Simulation summary

Task: estimate the DFT (PBE) result for the (001) face of ScAlO₃ (C2/m) (19.2 Å thick film).
Answer: conduction band minimum below the vacuum level 2.25 eV

Q: What does rev-vdW-DF2 give for a sheet of NbMoSe4 (Cm) (1 layer)?
A: The electronic density of states near the Fermi level (within about 0.2 eV) is 0.693 states/eV per atom.

Q: What does DFT-LDA give for the (112̄0) face of In₄NAs₃ (R3m) (10.2 Å thick film)?
A: The mean NN distance is 2.410 angstrom, the slab thickness d between the centres of the outermost atoms is 9.157 angstrom and the shortest nearest-neighbor distance is 2.055 angstrom.

Task: estimate the r2SCAN meta-GGA result for phosphorus substituting for oxygen (next to 1 Mg and 3 Mo) in Mg₂Mo₃O₈ (P6₃mc) (substituted fraction x = 1/16) (remark: doubtful: the cell's symmetry or starting geometry may have kept it from a lower structure).
Answer: electronic density of states near the Fermi level (within about 0.4 eV) 0.227 states/eV per atom

Q: What does MACE-MPA-0+D3(BJ) (machine-learned potential) give for a neutral barium self-interstitial in Ba₂TiO₄ (I4/mmm) (35-atom supercell, elemental reference states)?
A: The ΔEf is 4.22 eV.

Q: What does PBE+D3(BJ) give for a nanosheet of TiSnSe₄ (C2/m) (layer number N = 1)?
A: The cleavage energy is 0.41 J/m2.

Q: What does MACE-MPA-0 (machine-learned potential) give for ZrOTe (P2₁3)?
A: The volume per atom is 17.8 Å3/atom.

Q: What does DFT (PBEsol) give for a film with its surfaces parallel to the (311) planes of Rh (~11 Å thick)?
A: The lattice constant a is 2.673 angstrom, the unit-cell parameter b is 8.866 angstrom, the mean NN distance is 2.613 angstrom and the thickness d from the bottommost to the topmost atom is 9.970 angstrom.

Task: estimate the r2SCAN meta-GGA result for V substituting for Ti in Ba4Ti2PtO10 (Cmce) (1 in 4).
Answer: calculated width of the largest electronic gap close to EF 0.896 eV and calculated electronic gap between occupied and empty levels 0.883 eV

Q: What does revPBE give for the (112̄0) face of ordered Si₀.₅Ge₀.₂₅Sn₀.₂₅ (R3m) (4.1 Å thick hydrogen-passivated film) (remark: doubtful: it includes the strain energy of another functional's geometry)?
A: The surface energy referenced to the bulk and molecular H₂ is 0.219 J/m2.

Task: estimate the DFT (PBEsol) result for a neutral oxygen-site vacancy (site 6 of 6) in NbTi₃O₈ (Pmm2) (24-atom supercell, elemental reference states).
Answer: ΔEf 5.41 eV

Q: What does DFT (PBE) give for Si substituting for N (next to 4 Ga) in Ga2AlN2As (P3m1) (1 in 8) (remark: doubtful: it includes the strain energy of another functional's geometry)?
A: The substitutional energy is 1.42 eV.

When bulk W0.5Mo0.5S2 (alloy, P63/mmc) is measured, the smallest direct gap is 1.86 eV (300 K, A exciton transition energy, exciton binding not added).
Task: estimate the DFT-LDA result for a nanosheet of ordered W₀.₅Mo₀.₅S₂ (Pmmn) (layer number N = 1).
Answer: calculated lowest direct bandgap 1.805 eV

Task: estimate the DFT (PBE) result for AgLiSe (F-43m).
Answer: lattice constant a 6.266 angstrom, density ρ 5.232 g/cm^3, mean NN distance 2.713 angstrom and average distance from Ag to its 4 nearest neighbors 2.713 angstrom

Q: What does PET-OMat-S (machine-learned potential) give for neutral phosphorus on the sulfur site (site 2 of 3) in TiP₂S₆ (Fdd2) (36-atom supercell, elemental reference states)?
A: The ΔEf is 1.96 eV.

Task: estimate the DFT (PBEsol) result for GeSi₅ (I4̄m2).
Answer: calculated width of the largest electronic gap close to EF 0.441 eV and calculated electronic gap between occupied and empty levels 0.441 eV